First-principles data

the reaction SiH3Cl* → SiH2Cl* + H* on Si-terminated tetragonal WSi2(112) precovered with 9.6 Si per nm², 1.24 nm² cell by rev-vdW-DF2 (remark: the surface itself rearranges) -> d_TS(Si-H), breaking bond 1.62 angstrom, magnitude of the TS imaginary frequency with the slab atoms held fixed 353 cm^-1, q_ads(TS), net Bader charge -0.24 e, zero-point energy correction to the forward activation energy -0.08 eV
H transfer from adsorbed SiH3 to the Si/Ti-terminated C54-TiSi2(131) surface (unit cell with a < b < c) to give SiH2* and H* by rev-vdW-DF2 -> d_TS(Si-H), breaking bond 2.75 angstrom, magnitude of the TS imaginary frequency with the slab atoms held fixed 270 cm^-1, q_ads(TS), net Bader charge -0.69 e, zero-point energy correction to the forward activation energy -0.07 eV
SiH4* → SiH3* + H* on the Si-terminated Mo3Si(110) surface with 3.7 PF3/nm² preadsorbed, 1.35 nm² cell by rev-vdW-DF2 (remark: the layer rearranges into a higher form than its reference, and a lower one may exist) -> d_TS(Si-H), breaking bond 2.38 angstrom, magnitude of the TS imaginary frequency with the slab atoms held fixed 431 cm^-1, q_ads(TS), net Bader charge -0.41 e, zero-point energy correction to the forward activation energy -0.08 eV
reaction SiH3CH3* → SiH2CH3* + H* on Si-terminated PtSi(011) (axes b < a < c) precovered with 3.8 CH2CHCH2 per nm², 1.58 nm² cell by rev-vdW-DF2 -> d_TS(Si-H), breaking bond 1.66 angstrom, magnitude of the TS imaginary frequency with the slab atoms held fixed 150 cm^-1, q_ads(TS), net Bader charge 0.11 e, zero-point energy correction to the forward activation energy -0.02 eV
surface reaction SiH3N(CH3)2_ad → SiH2N(CH3)2_ad + H_ad on Si-terminated MoSi2(112) (tetragonal phase) in the presence of 14.5 coadsorbed F per nm², 1.24 nm² cell by rev-vdW-DF2 (remark: the layer has a lower arrangement that the search missed; the barrier may be too high, as the path starts above the reactants' lowest state; the surface itself rearranges; the layer rearranges into a higher form than its reference, and a lower one may exist; may include a further rebuilding of the surface) -> d_TS(Si-H), breaking bond 2.00 angstrom, magnitude of the TS imaginary frequency with the slab atoms held fixed 689 cm^-1, q_ads(TS), net Bader charge 0.04 e, zero-point energy correction to the forward activation energy -0.07 eV
the reaction Si3H8* → SiH3SiH2SiH2* + H* on Si-terminated NiSi2(111) precovered with 8.7 Cl per nm², 1.15 nm² cell by rev-vdW-DF2 (remark: the surface itself rearranges; the layer rearranges into a higher form than its reference, and a lower one may exist) -> d_TS(Si-H), breaking bond 1.90 angstrom, magnitude of the TS imaginary frequency with the slab atoms held fixed 901 cm^-1, q_ads(TS), net Bader charge -0.04 e, zero-point energy correction to the forward activation energy -0.07 eV
reaction Si3H8* → SiH3SiH2SiH2* + H* on Si-terminated MnP-type RhSi(011) (axes b < a < c) precovered with 4.4 PF3 per nm², 1.58 nm² cell by rev-vdW-DF2 (remark: the saddle has no imaginary mode on a rigid slab) -> d_TS(Si-H), breaking bond 1.65 angstrom, q_ads(TS), net Bader charge 0.17 e, zero-point energy correction to the forward activation energy -0.01 eV